A neutral Se vacancy in MgCd3SeTe3 in R3m (32-atom cell, from the pure elements) was studied in DFT-r2SCAN, where its formation energy equals 3.76 eV.

A 2D slab of γ′-gallium selenide (1 layer) was studied in HSE06+D3, where its electron affinity equals 3.51 eV. Measurements on GaSe (phase not stated) find an electron affinity of 3.35 eV.

The (1 0 1) facet of Pd-Zn-In compound PdZnIn₄ in P4/mmm (11.1 Å film) was studied in DFT-PBEsol, where its density of states within about 0.2 eV of the Fermi level equals 0.431 states/eV per atom.

The (0 1 0) facet of ordered Rb₀.₄Na₀.₆Br in C2/m (4.5 Å film) was studied in DFT-PBEsol, where its surface energy equals 0.16 J/m2.

Al₄SeS₃Te₂ in Cm was studied in B1WC, where its volume equals 25.4 Å³/atom.

Within DFT-r2SCAN, the Sr-In-Ga compound Sr₃In₄Ga₂ in C2/m is found to have a formation energy of -0.54 eV/atom.

RuB2 in Pmmn was studied in DFT (LDA), where its density of states within about 0.2 eV of the Fermi level equals 0.220 states/eV per atom.

the indium aluminum phosphide In₂AlP₃ in C2 was studied in mBJ, where its theoretical widest gap near the Fermi level equals 2.233 eV and its theoretical gap between filled and empty levels equals 2.233 eV.

The (0 1 0) facet of cesium strontium tin selenide Cs₂SrSn₂Se₄ in C2/m (8.5 Å film) was studied in HISS (remark: doubtful: the cells may differ in a second way, such as a distortion that only some of them made, so their differences needn't come from the stated change), where its electron affinity equals 2.55 eV.

the Ti-V-Mo compound Ti₄VMo in Amm2 was studied in DFT-HSE06, where its volume equals 16.1 Å³/atom.

Ti on the Zr site in zirconium nickel germanide ZrNi₃Ge₂ in P6₃/mmc (1 in 6) was studied in r²SCAN+SOC, where its density of states within about 0.4 eV of the Fermi level equals 0.624 states/eV per atom.

Within r²SCAN+rVV10, the (1 0 0) facet of Mn-Fe-Pt compound MnFe₂Pt₈ in C2/m (13.3 Å film) is found to have a theoretical band gap of 0.00 eV.

Sb on the Ta site in barium tantalum ruthenium oxide Ba₂TaRuO₆ in Fm-3m (1 in 4) was studied in DFT-PBEsol, where its substitution energy equals 6.56 eV.

Within DFT-PBEsol, the (10-10) facet of dinickel silicide in P-62m (22.1 Å film) is found to have a work function of 5.05 eV. Measurements on Ni2Si (Pnma) find a work function of 4.94 eV.

Within DFT-r2SCAN, the lead manganese chloride PbMn₂Cl₆ in P-31m (remark: doubtful) is found to have a hole mass (harmonic mean over directions) of 1.599 m_e.

the lanthanum palladium gold germanide LaPdAuGe₂ in P4/nmm was studied in PET-MAD-S 1.6 (machine-learned potential), where its lowest optical phonon at the zone centre (negative if imaginary) equals 51.81 cm⁻¹.